Computed values

1. fcc Cu Σ5(310)[001] STGB (Ti on a host site at the boundary), one Ti atom per 0.20 nm² of boundary, pulled along its normal at 0 K with the lateral lattice held, 40-site bicrystal 3.6 Å across at its narrowest with boundaries 12 Å apart: RPBE (remark: not checked against measurements) change in peak tensile stress relative to the pristine grain boundary 30.7 %